| Compound | Space group | Case | Functional | Remark | Result |
|---|---|---|---|---|---|
| monoclinic Bi₄MoWO₁₂ | Cm, #8 | - | PET-OMat-S+D3(BJ) (machine-learned potential) | doubtful: the cell and its end members may not have kept one structure | enthalpy of mixing ΔH_mix from the C2/m end members Bi₂WO₆ and Bi₂MoO₆ -0.835 meV per atom |
| Hf₂AlN MAX phase | - | neutral Hᵢ center, 32-atom cell, chemical potentials of the pure elements | GGA-PBEsol | - | energy of formation -0.2 eV |
| TaMnIrRh | I-4m2 | - | HSE | doubtful: it relaxed to a cell whose proportions differ from the given one's by over 8% | near-Fermi-level density of states (DOS, window half-width ≈ 0.4 eV) 0.288 states/eV per atom; maximum site-projected spin moment 4.348 μ_B |
| tetragonal Ti₅Ni₃ | P4/mmm, #123 | (110) facet, film 10.5 angstroms in thickness | HSE | doubtful: it includes the strain energy of another functional's geometry | γ_surf 1.9 J/m² |